Calculated properties

* initially bare TiN(100), with N replaced by 3 F at 1.4 per nm², recoil ejection of Ti from the surface, surface-normal outward recoil, Ti with 4 Ti-N / 1 Ti-F bonds to the surface, 2.04 Å below the topmost atom, lateral cell 0.71 nm², 0 K: r2SCAN meta-GGA (remark: not checked against measurements; the free atom's calculated spin isn't the real one's) unrelaxed removal energy of neutral Ti (all atoms fixed) 8.38 eV
* H-passivated Si(110) (one H per top Si) with 6.4 per nm² of supplementary H, recoil ejection of SiH3 from the surface, COM kick to SiH3 along the outward normal, 1 Si-Si bond to slab, group's Si at depth 1.36 Å from topmost atom, A_cell = 1.25 nm², T = 0 K: HSE06 on r2SCAN geometries (remark: the same calculation in r2SCAN missed its lab check on differences between elements' cohesive energies) energy cost of removing a neutral SiH3 group with both fragment and surface held rigid 3.15 eV
* monoclinic HfO2(-111), starting from the bare surface, with 2 F put in place of O at 3.1 per nm², recoil ejection of Hf from the surface, surface-normal outward recoil, Hf with 4 Hf-O / 3 Hf-F bonds to the surface, 1.78 Å below the topmost atom, lateral cell 1.31 nm², 0 K: RPBE on r2SCAN geometries (remark: not checked against measurements) unrelaxed removal energy of neutral Hf (all atoms fixed) 23.42 eV
* initially bare Ge(100), with buckled dimers (p(2×2)), then modified (added HCl: 6.3 per nm²), recoil ejection of Cl from the surface, kick along the outward normal to the Cl atom, which has 1 Cl-Ge bond to the surface and is outermost, 1.28 nm² cell at 0 K: PBEsol on r2SCAN geometries (remark: the same calculation in r2SCAN missed its lab check on differences between elements' cohesive energies) unrelaxed removal energy of neutral Cl (all atoms fixed) 4.04 eV
* a-InGaZnO4 dosed with 3.4 HCl per nm², starting from the bare surface, recoil ejection of Cl from the surface, Cl bonded to 1 surface In atom and 0.01 Å lower than the highest atom, initial velocity along the outward normal, 1.16 nm² supercell, T = 0 K: RPBE on r2SCAN geometries (remark: not checked against measurements; a learned potential made the glass) unrelaxed removal energy of neutral Cl (all atoms fixed) 3.60 eV
* rearranged form of fluorinated wurtzite ZnO(10-10), with F, recoil ejection of F from the surface, F recoil at polar 25° from the outward normal, random open azimuth, F outermost with 2 bonds to surface Zn atoms, 1.34 nm² slab cell, 0 K: PBEsol on r2SCAN geometries (remark: not checked against measurements) unrelaxed removal energy of neutral F (all atoms fixed) 5.54 eV
* Cl-modified Al(111) (14.5 Cl nm⁻² added to the bare surface), recoil ejection of Al2Cl6 from the surface, whole Al2Cl6 group kicked along the outward surface normal, 1 Al–Cl bond to the surface, group's Al atom 1.21 Å below the topmost atom, 0.83 nm² cell, 0 K: r2SCAN meta-GGA (remark: this method missed its lab check on differences between elements' cohesive energies) energy cost of removing a neutral Al2Cl6 group with both fragment and surface held rigid 2.62 eV
* hydroxylated α-Al2O3(0001), with 15.3 bridging OH per nm², then modified (OH replaced by Br: 0.7 per nm²), recoil ejection of Br from the surface, outward normal impulse on an outermost bromine atom bound to 1 surface aluminum atom, 1.37 nm² simulation cell at 0 K: r2SCAN+rVV10 on r2SCAN geometries (remark: not checked against measurements) unrelaxed removal energy of neutral Br (all atoms fixed) 4.99 eV